r2SCAN gives a neutral Ni-site vacancy (site 5 of 7) in CoNi₇Ge₄ (Pm) (cell size N_atoms = 24) a density of states within about 0.4 eV of the Fermi level of 0.472 states/eV per atom.